wurtzite AlN, interstitial C atom, charge +2, C3v symmetry by r²SCAN => bond length C-N (at the defect) 1.186 Å, net spin moment 0 μB
β-N4Si3, B atom occupying a Si lattice site neighboring a C atom occupying a N lattice site, charge +2, C1 symmetry by r²SCAN => bond length C-N (at the defect) 1.342 Å, mean distance from B to 3 N neighbours (for the defect's B) 1.487 Å, net spin moment 0 μB
BN (No. 216), C atom occupying a B lattice site neighboring a C atom occupying a B lattice site, charge +1, Cs symmetry by RPBE at r²SCAN's lattice => bond length C-N (the shortest at the defect) 1.428 Å, mean distance from C to 3 N neighbours (for the defect's C with the longer distance to its nearest N) 1.457 Å
bixbyite In2O3, C atom occupying an O lattice site neighboring a N atom occupying an O lattice site, charge +3, C1 symmetry by RPBE at r²SCAN's lattice => bond length C-N (at the defect) 1.300 Å
bare W(110), C atom (in C6H6N; bonded to N and 2 C, and to W of the surface) of the adsorbed product of the step aniline → NHPh* + H* (aniline dissociates at a bond to H), coverage 0.88 per nm² by r²SCAN+rVV10 (remark: the product may have lower forms) => bond length C-N 1.46 Å, shortest bond length C-C 1.46 Å, longest bond length C-C 1.47 Å, bond length C-W (to the surface) 2.36 Å, height above the adsorbate-free surface's top heavy atom 1.9 Å
monoclinic HfO2 (P21/c), C on O's site next to N on O's site, charge +1, at a 3-fold site of O, C1 symmetry by RPBE at r²SCAN's lattice => bond length C-N (at the defect) 1.300 Å
sapphire (Al2O3), C atom occupying an O lattice site neighboring a N atom occupying an O lattice site, charge +3, C1 symmetry by r²SCAN => bond length C-N (at the defect) 1.285 Å, net spin moment 0 μB
gaseous (tert-butylimido)tris(diethylamido)tantalum (Ta(NtBu)(NEt2)3), C atom (bonded to N and 3 C), isolated molecule by r²SCAN+rVV10 => bond length C-N 1.43 Å, bond length C-C 1.53 Å
hydroxylated w-ZnO(0001) with a bridging OH coverage of 5.6 nm⁻², C atom (in C6H6N; bonded to N and 2 C) of the adsorbed product of the step OH* + aniline → NHPh* + H2O, coverage 0.92 per nm² by r²SCAN+rVV10 (remark: the slab has an unscreened polarization field; the product may have lower forms) => bond length C-N 1.36 Å, bond length C-C 1.42 Å, height above the adsorbate-free surface's top heavy atom 1.5 Å
Ru(0001), with a quarter layer of O in hcp hollows (2×2), C atom (bonded to N and 2 C; 2.8 Å above the adsorbate-free surface's top heavy atom) of intact adsorbed benzotriazole, coverage 0.99 per nm² by r²SCAN+rVV10 => bond length C-N 1.36 Å, shortest bond length C-C 1.39 Å, longest bond length C-C 1.41 Å